compound & symmetry & method & remark & result \\
\hline
chromium cadmium gallium fluoride CrCdGaF6 & P312, trigonal & PBEsol & - & total magnetic moment per atom 0.33 Bohr magnetons per atom \\
barium strontium mercury antimonide BaSrHgSb2 & Cmc21, orthorhombic & MS-B86bl & doubtful: the gap is so narrow that the bands may be inverted & hole effective mass (harmonic mean over directions) 0.155 m₀ \\